DFT results

crystal  symmetry  functional  electron effective mass [mₑ]
K2RuCl4F2  C2/m  r2SCAN meta-GGA  45.00
Ba$_5$O(PO$_4$)$_3$  P6$_3$/m  r2SCAN meta-GGA  25.00
Fe$_3$Br$_8$  C2/m  r2SCAN+U+rVV10  21.00
C$_6$H$_{10}$N$_2$S$_2$  C2/c  r2SCAN+rVV10  5.70
Rb$_2$CoPd$_2$S$_4$  Fmmm  r2SCAN+rVV10  1.20
NaZr$_2$TiF$_{11}$  C2/m  r2SCAN+U  4.40
C$_2$H$_6$N$_8$O$_3$Pb  P2$_1$/c  r2SCAN+rVV10  4.30
MoOCl$_3$  P2$_1$/c  r2SCAN+U+rVV10  22.00
Li(N$_2$H$_4$)(BH$_4$)  Cc  r2SCAN+rVV10  2.20
Rb3AuHCl  P21/m  r2SCAN+rVV10  0.65
Na2Sc2VO6  C2/m  r2SCAN+U  15.00
MgGeF$_6$  P312  r2SCAN meta-GGA  0.63
Rb$_2$KMn$_2$F$_7$  I4/mmm  r2SCAN+U  0.52
C$_{15}$H$_{18}$O$_5$S$_2$  Cc  r2SCAN+rVV10  14.00
Li$_2$HfZrRh$_2$Ge$_2$  P$\bar{4}$m2  r2SCAN meta-GGA  1.70
CaReN$_3$  C2/c  r2SCAN meta-GGA  2.50
LiMgSeI  R3m  r2SCAN+rVV10  0.26
Rb2PrPuO6  Fm-3m  r2SCAN meta-GGA  11.00
trigonal Na$_4$Ti$_5$O$_{12}$  -  r2SCAN meta-GGA  2.60
C$_{12}$H$_6$O$_4$·2H$_2$O  P$\bar{1}$  r2SCAN+rVV10  5.20
Sr$_2$Ni$_3$F$_{10}$  C2/m  r2SCAN+U  33.00
ZnMnO3  Pnma  r2SCAN+U  2.40
(NH$_4$)$_2$TiP$_4$O$_{13}$  P$\bar{1}$  r2SCAN+rVV10  27.00
IrSi$_3$P$_3$  P1  r2SCAN meta-GGA  0.44
Hg$_3$AsS$_4$Br  P6$_3$mc  r2SCAN meta-GGA  0.37
KHoMo$_2$O$_8$  Pbcn  r2SCAN meta-GGA  4.10
NaPaOS2  Cmcm  r2SCAN meta-GGA  6.40
monoclinic Li3Ce2US6 (lithium cerium uranium sulfide)  C2/m  r2SCAN meta-GGA  0.67
AgPd(CO$_3$)$_2$  P$\bar{1}$  r2SCAN meta-GGA  8.30
ZnBeSi$_2$O$_6$  Ibam  r2SCAN meta-GGA  0.53
BaIn$_2$O$_4$  Fd$\bar{3}$m  r2SCAN meta-GGA  0.32
Li$_4$GeS$_4$  Pnma  r2SCAN meta-GGA  0.79